Formula; Space group; Functional; Result
SrTh2Se5; P21/c; r²SCAN+rVV10; enthalpy of formation -2.1 eV atom⁻¹
Sc2ZnGa3; Fmmm; DFT (r2SCAN); "mean Sc Bader volume 12.0 Å^3; mean Zn Bader volume 18.1 Å^3; mean Ga Bader volume 20.7 Å^3"